DFT results

S/Mo(110) at a coverage of 3.6 atoms/nm², recoil ejection of S from the surface, kick along the outward normal to the S atom, which has 4 S-Mo bonds to the surface and is outermost, 0.84 nm² cell at 0 K by r2SCAN => mean S-Mo bond length between it and the substrate before the kick 2.59 Å, net Bader charge of the kicked sulfur atom prior to recoil -0.83 e, mean Bader charge ⟨q_Mo⟩ of its bonding partners before the recoil 0.14 e